Computed values

1. near-interfacial nitrogen vacancy in the Si2N2O/Si(001) system, depth 3.3 Å from interface 1 into amorphous Si2N2O, site bonded to 3 Si, E_F at VBM(Si), relative to gas-phase N2 molecules: HSE06 (remark: one site in one model; not checked against measurements) ΔH_f (q = +1) 3.87 eV, ΔH_f (q = 0) 4.42 eV, ΔH_f (q = -1) 5.46 eV
2. zinc-blende BP (F-43m), Gd on B's site: DD-RSH-CAM (remark: not converged with the cell's size) luminescence band width at room temperature for capture of an electron by the defect with charge +1 0.22 eV
3. a-In-Zn-O (cation ratio In:Zn = 1:1), O atom (bonded to 1 In and 3 Zn; 3.92 Å from the defect) at an O vacancy holding two H (charge +2; as one H on metal and a hydroxyl; the missing O was bonded to 3 In and 1 Zn; nearest metals Zn at 1.8 Å, In at 2.2 Å, In at 2.3 Å, In at 2.8 Å and In at 3.0 Å): LAK on r2SCAN geometries (remark: such values missed their lab check; a learned potential made the glass) ¹⁷O NMR quadrupolar coupling parameter C_Q -2.70 MHz
4. non-crystalline In–Ga–Zn oxide with [In]:[Ga]:[Zn] = 3:2:1, O atom (bonded to 1 In, 2 Ga and 1 Zn; 3.86 Å from the defect) at interstitial H (charge -1; as H on metal; nearest metals Ga at 1.7 Å, Ga at 1.9 Å, Ga at 2.8 Å, Ga at 2.9 Å and In at 3.3 Å): LAK on r2SCAN geometries (remark: such values missed their lab check; a learned potential made the glass; usually not the lowest form at this charge) ¹⁷O NMR quadrupolar coupling parameter C_Q -2.63 MHz
5. the aqueous reaction HF + Si(OH)3(CF3) → CHF3 + SiF(OH)3, undissociated molecules at 1 mol/L in pure water, no explicit solvent: ωB97M-V/SMD//B3LYP-D4 (remark: checked against only a few measurements; the continuum hydrates HF too weakly) free-energy change ΔG from reactants to products at 25 °C -169.1 kJ/mol, Δ_rE (electronic) -169.1 kJ/mol
6. A-type La2O3, Sr_La–Si_La center, charge 0, atom: Si with 4 O at 1.65 to 1.67 Å, part of the defect: r2SCAN ΔSCF (remark: such values missed their lab check; the frozen core may make Si's shifts 10 to 20% too large) Si 2p binding energy minus that of silicon substituting for lanthanum in charge state +1 -0.15 eV, initial-state contribution to the Si 2p core-level shift relative to substitutional Si on the La site in charge state +1 -0.15 eV, Si 2p XPS shift due to final-state effects (referenced to silicon substituting for lanthanum in the +1 charge state) 0.00 eV
7. the reaction Mo(PhMe)2* → Mo(cyclo[C(CH2)CHCHCHCHCH])(PhMe)* + H* on Mo(110) precovered with 9.1 CO per nm², 1.75 nm² cell: RPBE//rev-vdW-DF2 change in apparent activation energy relative to the clean surface, both measured from the gas phase 1.18 eV
8. transition state of the gas-phase ligand exchange Sb(N(CH3)2)3 + AlH3 → SbH(N(CH3)2)2 + AlH2(N(CH3)2), singlet pathway: ωB97X-D3(BJ) r(Al–N) for the bond being formed 1.89 Å, MBO(Al···N) for the bond being formed 0.73
9. added oxygen atom in amorphous TiSi, strongest binding site in one cell, Ti neighbor distances 1.99/2.01/2.01/2.03 Å: r2SCAN (remark: a most stable site has a host atom moved to another place, and a lower one may have been missed; a learned potential made the glass) QTAIM charge on O -1.33 e, approximate volume change per added O atom 5.5 Å^3, Δr_max over all host atoms (found for Si) 1.77 Å
10. a-In-Zn-O (cation ratio In:Zn = 2:1), O atom (bonded to 4 In; 2.42 Å from the defect) at interstitial H (charge -1; as H on metal; nearest metals In at 1.8 Å, In at 2.1 Å, In at 2.4 Å, Zn at 3.0 Å and Zn at 3.1 Å): r2SCAN (remark: not checked against measurements; a learned potential made the glass; usually not the lowest form at this charge; without the cell's charged background, about 0.2 eV higher per unit of positive charge; with the core hole its sign may differ) O 1s binding energy shift without final-state effects, relative to the O average in the defect-free film -0.26 eV, O 1s BE shift (initial state only, same atom, defective minus pristine) -0.19 eV
11. the reaction CH* → C* + H* on Al-terminated Ni2Al3(10-11): optB88-vdW//rev-vdW-DF2 (remark: the same calculation in rev-vdW-DF2 missed its lab check) activation barrier relative to the adsorbed reactant 1.93 eV
12. SnSe2-supported SnSSe layer (S-Sn-Se bottom to top) under the AbC AbC → AbC BcA sliding transition, stacking listed bottom to top, anions in uppercase, layers strained to a common in-plane lattice constant: optB86b-vdW (remark: not checked against measurements; sensitive to the choice of valence shells) AbC AbC stacking interlayer binding energy 21.04 meV/Å², sliding barrier out of AbC AbC stacking 37.64 meV per unit cell, E_b per area for sliding from AbC AbC stacking order 3.027 meV/Å², sliding barrier relative to AbC BcA stacking 6.49 meV per unit cell, maximum restoring shear stress for interlayer sliding away from AbC AbC stacking 559 MPa
13. the aqueous cleavage of the B-O bond of B(OH)2-OSi(OH)3 (a cluster model of borosilicate glass) by F⁻, 4 further explicit waters, etchant at 1 mol/L, associative path: PBE0-D3(BJ)/SMD//B3LYP-D4 (remark: this method missed its lab check; the change with temperature is unreliable) log₁₀(k_TST/s⁻¹) per bond (80 °C, [etchant] = 1 M) 3.4
14. copper substituting for gallium near the interface of amorphous SiO2 on amorphous InGaZnO4, 2.8 Å deep in a-InGaZnO4, measured from interface 1: r2SCAN (remark: one site in one model; a metastable level in HSE06; the glass itself may hold the carrier; includes a wider rearrangement of the stack) ε(0/-1) − E_VBM, a-InGaZnO4 0.61 eV
15. RuCp2 adsorbed on Si(100)-(2×1), with one Br on each dimer atom, coverage 0.85 per nm², intact: RPBE-D3//r2SCAN+rVV10 (remark: not checked against measurements) E_ad (negative values indicate attraction to the surface) -0.57 eV
16. amorphous Ga-Zn oxide (Ga:Zn = 1:1), Ga atom (bonded to 5 O at 1.81 to 2.02 Å), defect-free, quenched sample 3: r2SCAN (remark: such values missed their lab check; a learned potential made the glass) C_Q(⁷¹Ga) -16.0 MHz, EFG asymmetry parameter η 0.55
17. polar Pca2₁ phase of Hf0.5Zr0.5O2 with 6.25 cat.% Ba and compensating vacancies on 3.12% of O sites, in-plane cell vectors of the polar phase's (001) plane scaled by +2% biaxial strain, own orientation of lowest energy, one special quasi-random Hf15Zr15Ba2O62 cell: r2SCAN+rVV10 (remark: not checked against measurements) shortest axis of the pseudocubic unit cell 4.993 Å, b_pc (a_pc ≤ b_pc ≤ c_pc) 5.136 Å, longest pseudocubic lattice constant 5.403 Å
18. pristine AlN(10-10), ordered monolayer of the thiol C11H24S (R-SH → RS* + H*, R = undecyl, H* on a surface anion), molecules packed at 3.24 per nm², 1 to a cell: optB88-vdW on rev-vdW-DF2 geometries (remark: not checked against measurements) energy of reaction per attached molecule starting from the unfunctionalised substrate and the gas (negative if downhill) -4.25 eV
19. polar orthorhombic HfO2 (Pca21), Va_O–Si_Hf center, charge -1, spin 1/2, on the O site with 3 Hf at a mean 2.10 Å, about C1 symmetry, nucleus: Si with 2 O at 1.74 to 1.75 Å, part of the defect and with the most spin: r2SCAN on HSE06 geometries (remark: the electron may be partly the host's own; the isotropic part lacks core polarization) A_iso(²⁹Si) -735 MHz, b(²⁹Si) (A∥ = a + 2b) -60.4 MHz
20. metal-ferroelectric-metal stack of (111)-oriented Pca2_1 Hf0.5Zr0.5O2 and Pt(111) electrodes at zero bias, monodomain ordered-alloy ferroelectric 8 cation layers thick, fcc Pt constrained to its in-plane lattice, abrupt interfaces, polarization with respect to Fm-3m fluorite: r2SCAN+rVV10 (remark: the same calculation in HSE06 missed its lab check; an electrode reconstructed) n-type SBH (polarization away from the interface) 2.42 eV, n-type Schottky barrier with polarisation pointing towards the interface 2.40 eV, hole barrier Φ_h at the interface with negative bound polarization charge 2.16 eV, hole SBH at the interface on the head side of the polarization vector 2.19 eV
21. non-crystalline In–Ga–Zn oxide with [In]:[Ga]:[Zn] = 5:1:6, Zn atom (bonded to 4 O; 2.15 Å from the defect) at an O vacancy holding one H (charge -1; as H on metal; the missing O was bonded to 4 Zn; nearest metals Zn at 1.8 Å, Zn at 1.9 Å, Zn at 2.1 Å, Zn at 2.1 Å and Ga at 3.5 Å): r2SCAN (remark: not checked against measurements; a learned potential made the glass; it may ionize in a larger cell; metals trap two of the electrons, and in HSE06 such forms are almost never as stable as charge +1; without the cell's charged background, about 0.2 eV higher per unit of positive charge; with the core hole its sign may differ) Zn 1s binding energy shift without final-state effects, relative to the Zn average in the defect-free film 0.15 eV, Zn 1s BE shift (initial state only, same atom, defective minus pristine) 0.45 eV
22. C (Fd-3m), Va_C–Be_C center, charge +1, spin 1/2, about Cs symmetry, nucleus: Be with 6 C at 1.95 to 2.07 Å, part of the defect, 2.03 Å from the atom with the most spin: HSE06 (remark: may not be the lowest state of this charge) l = 1 component of the spin population in the atom's PAW sphere 0.079 electrons
23. a-In-Ga-O (cation ratio In:Ga = 2:1), O atom (bonded to 3 In and 1 Ga; 3.66 Å from the defect) at interstitial H (charge +1; as a hydroxyl; nearest metals In at 2.3 Å, In at 2.6 Å, In at 2.7 Å, In at 2.7 Å and Ga at 3.0 Å): HSE06 on r2SCAN geometries (remark: such values missed their lab check; a learned potential made the glass; the sign means little, as η is near 1) ¹⁷O NMR quadrupolar coupling parameter C_Q -3.19 MHz
24. (101) surface of α-cristobalite SiO2 with 4.9 Q³ silanols/nm², band of the bend of CH bonded to two C and Hf (the 5th highest in wavenumber of 5 such; 3 modes per cell) at the reacting site after the step O-Hf(C5H5)(NMe2)(OH)* + H2O → O-Hf(C5H5)(OH)2* + HNMe2 (earlier: HfCp(NMe2)3 binds at O-H and loses NMe2 as HNMe2, then H2O replaces the grafted group's NMe2 with OH, releasing HNMe2), cell area 1.6 nm²: PBEsol (remark: not checked against measurements; the product may have lower forms; rough, from few k-points) infrared intensity per cell, sum of the two in-plane polarizations 81 km/mol